Computed values

At the MACE-MPA-0 (machine-learned potential) level, Ti4Ir2Co (space group R-3m) shows a lowest ω_opt(Γ) (< 0 if imaginary) of 90.17 cm-1.

According to DFT-PBEsol, monoclinic CdZn₃S₃Te (space group Cm) has a lowest ω_opt(Γ) (< 0 if imaginary) of 25.73 cm-1.

According to DFT-PBEsol, rhombohedral ScZrPSe (space group R3m) has a lowest ω_opt(Γ) (< 0 if imaginary) of 158.8 cm-1.

At the PET-OMat-S (machine-learned potential) level, Cu7GaAl4 (space group P-1) shows a lowest ω_opt(Γ) (< 0 if imaginary) of 92.07 cm-1.

According to DFT-PBEsol, V4GaGe (space group P4/mmm) has a lowest ω_opt(Γ) (< 0 if imaginary) of 135.8 cm-1.

According to DFT-PBEsol, triclinic Pt₇Cu₄ (space group P-1) has a lowest ω_opt(Γ) (< 0 if imaginary) of 65.80 cm-1.

At the DFT-PBEsol level, triclinic KCN₆O₂ (space group P-1) shows a lowest ω_opt(Γ) (< 0 if imaginary) of 54.17 cm-1.

At the PET-MAD-S 1.6 (machine-learned potential) level, SnZn2Sb2 (space group I4cm) shows a lowest ω_opt(Γ) (< 0 if imaginary) of -50.09 cm-1.

According to PET-OMAD-S (machine-learned potential), orthorhombic Au₅Ag₂Al (space group Pbam) has a lowest ω_opt(Γ) (< 0 if imaginary) of 24.75 cm-1.

According to MACE-MPA-0 (machine-learned potential), orthorhombic NbRu₆Al₅ (space group Immm) has a lowest ω_opt(Γ) (< 0 if imaginary) of 116.1 cm-1.

According to PET-OMat-S (machine-learned potential), tetragonal CoNi₂Zn (space group P4/mmm) has a lowest ω_opt(Γ) (< 0 if imaginary) of 139.6 cm-1.

According to PET-OMat-S (machine-learned potential), tetragonal LaFeIrSi₂ (space group I-4m2) has a lowest ω_opt(Γ) (< 0 if imaginary) of 121.7 cm-1.

At the DFT-PBEsol level, tetragonal CaMgZn₂Al (space group I-4m2) shows a lowest ω_opt(Γ) (< 0 if imaginary) of 105.8 cm-1.

According to DFT-PBEsol, tetragonal MnCo₃ (space group I4/mmm) (remark: doubtful) has a lowest ω_opt(Γ) (< 0 if imaginary) of 180.9 cm-1.

According to SevenNet-l3i5 (machine-learned potential), trigonal SrAl₂Ge₂O₈ (space group P-3) has a lowest ω_opt(Γ) (< 0 if imaginary) of 83.28 cm-1.

According to DFT-PBEsol, orthorhombic InGeI₃ (space group Cmcm) has a lowest ω_opt(Γ) (< 0 if imaginary) of 17.66 cm-1.

According to MACE-MPA-0 (machine-learned potential), orthorhombic VIr₂Al₈ (space group Immm) has a lowest ω_opt(Γ) (< 0 if imaginary) of 101.4 cm-1.

At the EAM (force field) level, tetragonal Ni₄Cu₃Al (space group I4/mmm) (remark: doubtful: it relaxed to a cell whose proportions differ from the given one's by over 8%) shows a lowest ω_opt(Γ) (< 0 if imaginary) of 130.6 cm-1.

At the PET-MAD-S 1.6 (machine-learned potential) level, orthorhombic CsK₂CdF₅ (space group Immm) shows a lowest ω_opt(Γ) (< 0 if imaginary) of 17.86 cm-1.

According to rVV10, monoclinic V₂CdBr₆ (space group C2/m) (remark: not the ground state) has a lowest ω_opt(Γ) (< 0 if imaginary) of 38.08 cm-1.

At the DFT-PBEsol level, tetragonal TiNb₂CN₂ (space group I4/mmm) shows a lowest ω_opt(Γ) (< 0 if imaginary) of 135.5 cm-1.

According to PET-OMat-S (machine-learned potential), hexagonal V₂NAs (space group P6₃/mmc) has a lowest ω_opt(Γ) (< 0 if imaginary) of 117.7 cm-1.

At the SevenNet-l3i5 (machine-learned potential) level, cubic BNbO₄ (space group F-43m) shows a lowest ω_opt(Γ) (< 0 if imaginary) of -100.1 cm-1.

According to MACE-MPA-0 (machine-learned potential), orthorhombic Nb₃WMo₂ (space group Cmmm) has a lowest ω_opt(Γ) (< 0 if imaginary) of 118.8 cm-1.